| compound | space group | case | lab value | method | result |
|---|---|---|---|---|---|
| Ag3AuCu2Sn2 | Pm | +3% biaxial strain in the (010) plane | - | revPBE | calculated band gap 0.0 eV |
| tetrataenite (FeNi) | - | at 1.5 GPa | Fe0.5Ni0.5 (alloy, Fm-3m) at ambient pressure: saturation moment per atom 1.56 μB (single crystal, 300 K, disordered, volume magnetization) | SCAN | net moment 1.8 μB per atom |